the reaction CH2C(O)CHC(C)O* → CH2C(CH)O* + CCO* on Ru(0001) / harmonic transition-state theory on rev-vdW-DF2 (remark: this method missed its lab check on barriers) / base-10 logarithm of the forward reaction rate constant in s⁻¹ at 200 °C 5.1 / base-10 logarithm of the forward reaction rate constant in s⁻¹ at 300 °C 6.7 / base-10 logarithm of the forward reaction rate constant in s⁻¹ at 400 °C 7.9 / 300 °C reverse rate constant per site at unit coverages, log10(k/s⁻¹) 5.4
reaction Mo(CH2CHCH2)Cp(CO)2* → Mo(CH2CHCH)Cp(CO)2* + H* on Mo(110) precovered with 1.7 CH2CHCH2 per nm², surface cell area 1.75 nm² / harmonic transition-state theory on r2SCAN+rVV10//rev-vdW-DF2 (remark: the same calculation in rev-vdW-DF2 missed its lab check on clean surfaces' barriers; an adsorbed state may be short-lived; may be too fast, as any rise to the separated fragments isn't counted) / base-10 logarithm of the forward reaction rate constant in s⁻¹ at 200 °C 9.4 / base-10 logarithm of the forward reaction rate constant in s⁻¹ at 300 °C 10.1 / base-10 logarithm of the forward reaction rate constant in s⁻¹ at 400 °C 10.7